mono-Cl-terminated Si(100)-(2×1) (one Cl bonded to each dimer atom), etch step (*Si)SiCl3 + HCl(g) → *SiH + SiCl4(g) (HCl breaking the last Si-Si back bond; once the site has reacted with 2 HCl), 1.18 nm² cell by transition-state theory on r2SCAN+rVV10 (remark: this method missed its lab check on barriers; a higher saddle may lie on the way; a lower path may exist; includes the strain of a crowded layer; other bonds change too) -> log10 of the rate of crossing the barrier in s⁻¹ (from the gas at 1 Torr, per free site, 25 °C) -22.9, log10 of the rate of crossing the barrier in s⁻¹ (from the gas at 1 Torr, per free site, 250 °C) -11.9, log10 of the rate of crossing the barrier in s⁻¹ (from the gas at 1 Torr, per free site, 600 °C) -5.8, log10 of the rate constant of crossing the barrier in s⁻¹ (from the adsorbed state, 25 °C) -17.0, log10 of the rate constant of crossing the barrier in s⁻¹ (from the adsorbed state, 250 °C) -5.1